{"compound": "Ni3PS4", "space_group": "C2, No. 5", "system": "wavelength: 633, thickness: 200", "method": "r²SCAN", "R at 633 nm [%]": 36, "plasmonic figure of merit −ε′/ε″ at 633 nm": 0.00, "lightness L*": 66, "colour coordinate a*": 2, "CIELAB yellow-blue coordinate b*": -2, "C* (CIE L*C*h)": 2}